- α-cristobalite SiO2(101) surface with 4.9 single silanol groups per nm², band of the Si-O stretch of O bonded to two Si (mixed with the O-Si stretch of SiH3 bonded to O; one mode per cell) at the reacting site after the step O-H* + SiH3(NiPr2) → O-SiH3* + HNiPr2, simulation cell of 1.6 nm²: r2SCAN+rVV10 (remark: the product may have lower forms) mean internuclear distance r of the bonds taking part in the stretch 1.609 Å, Cartesian spring constant between the bonded atoms along the internuclear axis 27.3 eV/Å², weight of the assigned motion in the band 43 %
- silicon (001) (clean, 2x1 reconstruction), band of the Si-P stretch of PH2 bonded to Si (mixed with the motion of the slab's own bonds; one mode per cell) at the reacting site after the step PH3(g) → PH2* + H* (at the two atoms of one dimer (bare Si and bare Ge)), simulation cell of 2.4 nm²: rev-vdW-DF2 (remark: the product may have lower forms) mean internuclear distance r of the bonds taking part in the stretch 2.284 Å
- (0001) surface of β-Si3N4 bearing 6.0 NH2 and 6.0 NH per square nanometer, band of the symmetric C-H stretch of CH3 bonded to C (3 modes per cell) at the reacting site after the step N-H* + Hf(NEtMe)4 → N-Hf(NEtMe)3* + HNEtMe, simulation cell of 1.5 nm²: r2SCAN+rVV10 (remark: the product may have lower forms) mean internuclear distance r of the bonds taking part in the stretch 1.094 Å, Cartesian spring constant between the bonded atoms along the internuclear axis 29.5 eV/Å²